DFT results

XeF2 on the α-cristobalite SiO2(101) facet with 4.9 Si–CH3 moieties per nm², coverage 0.61 per nm², reacted: split into XeCH3F (with CH3 from the surface, unbound) and F (on Si), 1 Xe-F bond opened
functional: RPBE-D3//r²SCAN+rVV10
remark: not checked against measurements; other products may be lower
adsorption energy with surface reaction, referenced to the gas-phase molecule (exothermic negative): -1.98 eV

Si2H6 adsorbed on clean Si(100)-(2×2), primitive cell, buckled dimers, coverage 0.85 per nm², reacted: split into 2 × SiH3 (on Si), 1 Si-Si bond opened
functional: rev-vdW-DF2//r²SCAN+rVV10
remark: the same calculation in r2SCAN+rVV10 missed its lab check; other products may be lower
adsorption energy with surface reaction, referenced to the gas-phase molecule (exothermic negative): -2.38 eV